[r2SCAN+D3(BJ)-ATM] Sr2AlBiO6 (P2_1/c), neutral Bi-site vacancy (V_{Bi}), 40-atom supercell, elemental reference states (remark: doubtful: it includes the strain energy of another functional's geometry): defect formation energy = 9.33 eV
[rVV10] InRhF6 (C2/m), neutral In antisite on the Rh site (In_{Rh}), 32 atoms/cell: calculated maximum gap around the Fermi energy = 1.609 eV, calculated energy separation between the highest filled and lowest empty states = 1.609 eV
[PBEsol] SbGaS2Te (Cc), I substituting for Te, 1 in 6: total spin moment ms of the cell = 1 μ_B, maximum spin magnetic moment on a single atom = 0.227 μ_B
[r2SCAN] cadmium tin arsenide (CdSnAs2) (P-4m2), neutral Sn-site vacancy (V_{Sn}), 32-atom supercell, elemental reference states (remark: doubtful): defect formation energy = 3.27 eV